Computed values

compound & space group & case & functional & density of states within about 0.2 eV of the Fermi level [states/eV per atom] & mean Fermi velocity [10⁵ m/s] & energy relative to the unstrained cell [meV/atom] & shear stress [GPa] \\
\hline
nickel monosilicide (NiSi) & Pmmn & shear strain of +3.6% between the [100] and [001] directions & OFR2 & 0.277 & 5.823 & 5.472 & 4.314 \\